1. P42/nmc-phase Hf₀.₅Zr₀.₅O₂ with 6.25% Sn cation substitution and uncompensated vacancies on 1.56% of the O sites, relaxed lattice parameters and positions (zero stress), one Hf₁₅Zr₁₅Sn₂O₆₃ SQS, no configurational averaging: HSE06 on r2SCAN+rVV10 geometries (remark: not checked against measurements) highest occupied energy level vs. that of the polar Pca2_1 polymorph, aligned on the anions -0.02 eV, conduction-band-minimum shift from the polar Pca21 phase's value, anion-aligned 0.31 eV
2. monoclinic (P21/c) HfO2 with La on 6.25% of the cation sites and W on 3.12% of the cation sites, stress-free, one quasi-random Hf29La2WO64 cell: HSE06 on r2SCAN+rVV10 geometries (remark: not checked against measurements) highest occupied energy level vs. that of the polar Pca2_1 polymorph, aligned on the anions 0.02 eV, conduction-band-minimum shift from the polar Pca21 phase's value, anion-aligned -0.05 eV